1. HfPt₆Ge₄ (P6̄m2, no. 187): r2SCAN bulk elastic modulus 170 GPa
2. Sn₄Ni₂Ru₅ (P3m1, no. 156): PET-OMat-S (machine-learned potential) bulk elastic modulus 170 GPa
3. Sc₃Ca₅ (Cmmm, no. 65): PBEsol bulk elastic modulus 26 GPa
4. Cu13Co2 (C2/m): PET-OMat-S (machine-learned potential) bulk elastic modulus 148 GPa
5. In₄P₂NSb (Pmm2, no. 25): r2SCAN bulk elastic modulus 68 GPa
6. ZrCaSO₆ (P312, no. 149): PET-OMat-S (machine-learned potential) bulk elastic modulus 107 GPa
7. Ti₇Pt (Fm3̄m, no. 225): EAM (force field) bulk elastic modulus 109 GPa
8. ZnKRbTe (F4̄3m, no. 216): r2SCAN bulk elastic modulus 15 GPa
9. FeIr₅Ta₂ (Amm2, no. 38): PET-OMat-S (machine-learned potential) bulk elastic modulus 301 GPa
10. Sn₂MgI₆ (C2/m, no. 12): LDA bulk elastic modulus 23 GPa
11. MgV2S4 (Imm2), at 4 GPa: PBEsol bulk elastic modulus 109 GPa
12. Pb4H8N2S2 (C2/c): r2SCAN+rVV10 bulk elastic modulus 14 GPa
13. Zr2NiSi3 (P63/mmc): HSE06 bulk elastic modulus 171 GPa
14. BiAg₃Se₄ (P4̄3m, no. 215): PET-MAD-S 1.6 (machine-learned potential) bulk elastic modulus 44 GPa
15. rock salt rubidium chloride (Fm3̄m, no. 225): r2SCAN bulk elastic modulus 17 GPa [observed: bulk modulus 16.2 GPa (304 K)]
16. NiPt₂Zr₃Si₃ (P3m1, no. 156): PET-OMat-S (machine-learned potential) bulk elastic modulus 156 GPa